amorphous SiO2 with a methylated surface, used as a model of SiOCH, having 2.8 Si-CH3 and 1.4 OH per square nanometer, reaction O-H* + Ru(EtCp)(dmpd) → O-Ru(EtCp)* + Hdmpd (Ru(EtCp)(dmpd) = (2,4-dimethylpentadienyl)(ethylcyclopentadienyl)ruthenium) at a full inhibitor layer of bis(dimethylamino)dimethylsilane (bound by SiMe2(NMe2)2 + H* → SiC4H12N* + C2H7N; 0.7 per nm²), in-plane cell area 1.45 nm², pressure of the gas 10 Pa by transition-state theory on HSE06-D3(BJ)//r²SCAN+rVV10 (remark: not checked against measurements; a spectator ligand has slipped on or left its metal; from a constrained structure, not a true saddle; one patch of a glass that a learned potential made; the slab may have a lower form; the top may be a constrained point on the way into the layer; with estimated vibrations) => log10[k(250 °C)/s⁻¹] for the adsorbed precursor state reacting -4.7, log10 of the rate constant of the reverse reaction in s⁻¹ at 250 °C 6.3
bare Cu(111) surface, reaction HfCl4 → HfCl3* + Cl* at a full inhibitor layer of isopropanol (bound by iPrOH → C3H7O* + ½ H2; 3.4 per nm²), cell footprint 1.48 nm² by r²SCAN+rVV10 (remark: not checked against measurements; includes a rearrangement of the surface; the inhibitors move aside, over an unknown barrier) => ΔE_r for forming the adsorbed products from the non-interacting reactants -2.18 eV
bare TiN(100), reaction [C2H5O]* + HfCl4 → Cl* + [C2H5O]HfCl3 at a full inhibitor layer of ethanol (bound by EtOH → C2H5O* + ½ H2; 6.7 per nm²), 1.78 nm² cell, gas at 10 Pa by transition-state theory on optB88-vdW//r²SCAN+rVV10 (remark: not checked against measurements; from a constrained structure, not a true saddle; in the adsorbed product the ligand only bridges to the surface; the constraint may raise the top; with estimated vibrations) => log10 of the net rate per site in s⁻¹ at 150 °C, for this reaction in the absence of competing ones -18.3, log10 of the net rate per site in s⁻¹ at 250 °C, for this reaction in the absence of competing ones -15.0, log10 of the net rate per site in s⁻¹ at 350 °C, for this reaction in the absence of competing ones -12.7
bare W(110), WOCl4 adsorbed on a full inhibitor layer of (dimethylamino)trimethylsilane (bound by SiMe3(NMe2) → SiC5H14N* + ½ H2; 2.0 per nm²), 1.48 nm² cell, gas at 10 Pa by transition-state theory on r²SCAN+rVV10 (remark: not checked against measurements; with estimated vibrations) => log10 θ_mol,eq (fractional, non-reactive) at 400 °C 0.0